amorphous HfO2 film surface with an areal OH density of 6.7/nm², reaction [C4H9S]* + ZnEt2 → Et* + [C4H9S]ZnEt (ZnEt2 = diethylzinc) at a full inhibitor layer of butanethiol (bound by BuSH + OH* → C4H9S* + H2O; 3.3 per nm²), 1.19 nm² cell
functional: optB88-vdW//r2SCAN+rVV10
remark: not checked against measurements; from a constrained structure, not a true saddle; one patch of a glass that a learned potential made; the constraint may raise the top
transition-state energy relative to the separated reactants: 0.09 eV
reaction barrier from the adsorbed state: 0.78 eV